4H-SiC, C–C defect pair (C_Si–C_i), 4H polytype, charge -1, spin 1/2, on the quasi-cubic site of Si, about Cs symmetry, nucleus: Si with 4 C at 1.83 to 1.89 Å, 2.67 Å from the atom with the most spin, mean of 2 alike
functional: r2SCAN on HSE06 geometries
remark: the isotropic part lacks core polarization
²⁹Si a_iso: -61.2 MHz
anisotropic part b of the silicon-29 hyperfine interaction (where A∥ = a + 2b): -4.14 MHz

diamond cubic Si (space group Fd-3m, No. 227), Pt–Se defect pair (PtSi–SeSi), charge 0, spin 1, about C3v symmetry, nucleus: Si with 4 Si at 2.36 Å, 7.7 Å from the atom with the most spin, mean of 6 alike
functional: HSE06 hybrid DFT
remark: the ground state is unsure; sensitive to the k-mesh; rough, as it's sensitive to the k-mesh; the isotropic part lacks core polarization
²⁹Si a_iso: -4.01 MHz
anisotropic part b of the silicon-29 hyperfine interaction (where A∥ = a + 2b): -0.81 MHz